{"compound": "Cu2HgSc2S5", "space_group": "Cm", "method": "PBEsol", "calculated band gap [eV]": 1.03}
{"compound": "CaO₉Sn₃Sr₂", "space_group": "Pm", "system": "on the lattice of Sr2CaTi3O9", "method": "HSE06", "calculated band gap [eV]": 4.93}
{"compound": "CrCu₂Se₄", "space_group": "Fmm2", "method": "LDA", "remark": "doubtful: the gap is so narrow that the bands may be crossed or inverted", "calculated band gap [eV]": 0.06}
{"compound": "gamma-FeSi₂", "system": "+1% biaxial strain in the (111) plane", "method": "PBEsol+DMFT", "calculated band gap [eV]": 0.00, "observed": "unstrained FeSi2 (Cmce): band gap = 0.88 eV (thermal gap extrapolated to 0 K, intrinsic range, resistivity vs temperature)"}
{"compound": "Al₄RhRu₃", "space_group": "Cmmm", "method": "r2SCAN", "calculated band gap [eV]": 0.00}
{"compound": "MgZrNi4", "space_group": "F-43m", "method": "revTPSS", "calculated band gap [eV]": 0.00}
{"compound": "Ge₄Pb₇Sn", "space_group": "P3m1", "method": "HSE06", "calculated band gap [eV]": 0.00}
{"compound": "LiLuO2", "space_group": "I41/amd", "method": "PBEsol", "calculated band gap [eV]": 3.93}
{"compound": "Ga₂Mn₅Sn", "space_group": "I-4m2", "method": "HSE06", "remark": "not the ground state", "calculated band gap [eV]": 0.00}
{"compound": "Cr₄V₉", "space_group": "R-3m", "method": "HSE06", "calculated band gap [eV]": 0.00}
{"compound": "Ca₂HgO₃", "space_group": "P-3m1", "method": "LC-ωPBE", "calculated band gap [eV]": 7.73}
{"compound": "CeCu₂Sn₂", "space_group": "I4/mmm", "method": "MS1", "calculated band gap [eV]": 0.00}
{"compound": "CsRbLiSb", "space_group": "P21/m", "method": "DD-r2SCANH", "calculated band gap [eV]": 2.04}
{"compound": "Pd4CuIn", "space_group": "F-43m", "system": "on the lattice of Ni4CuIn", "method": "r2SCAN", "calculated band gap [eV]": 0.00}
{"compound": "FePbSn", "space_group": "Ima2", "system": "no spin", "method": "HSE06", "calculated band gap [eV]": 0.00}
{"compound": "AlLa₂O₆Y", "space_group": "I4/m", "system": "on the lattice of La2ScAlO6", "method": "N12", "calculated band gap [eV]": 3.55}